DFT results

A (01-12)-oriented surface of Ba3Sn2Te6 in #167 was studied in DFT-r2SCAN, where its surface energy equals 0.3 J/m².
CuCd2GaS4 in Cm was studied in DFT-HSE06, where its formation energy equals -0.7 eV per atom.